| Compound | Symmetry | System | Method | Remark | Result |
|---|---|---|---|---|---|
| InGaZnO₄ | P2/m | selenium at the oxygen position (Se_{O}), Ga and Zn ordered in rows, charge +4, on the O site with 1 Ga at 1.94 Å and 3 In at 2.21 to 2.23 Å, atom: In with 5 O at 2.05 to 2.30 Å, 1 Se at 2.52 Å, 1 Zn at 2.97 Å and 1 Ga at 3.00 Å, 2.5 Å from the defect | r²SCAN | - | ground-state q_Bader(In) 1.82 e; defect-induced change in the Bader charge on indium -0.12 e |
| fluorinated cubic In₂O₃(111) (bixbyite structure, θ_F = 10.1 nm⁻²) | - | surface In atom (bonded to 3 O and 3 F; 1.9 Å below the surface's top heavy atom; one of 3 alike) | r2SCAN on r2SCAN+rVV10 geometries | one of several forms of this termination | ground-state partial charge on In from Bader analysis 2.03 e; In Bader charge (core-hole state, incl. hole charge) 2.49 e; difference between the highest and lowest initial-state In 3d5/2 shifts of like atoms 0.26 eV |